We ran r2SCAN+rVV10 on an antipolar o-ZrO₂ (001) film (Pbca, freestanding, 6 cation layers thick) (indexed on a 10.1 × 5.3 × 5.1 Å cell, bare, doped with 1 Ge for Zr per 53 Å² cell, dopants in the middle layers) (remark: not checked against measurements) and found that its ⟨ECoN⟩ of Ge is 5.7, its average length of the bonds formed by germanium is 1.935 Å, its average net Bader charge per Ge atom is 2.48 e and its average change in bond vectors far from the dopants is 0.04 Å.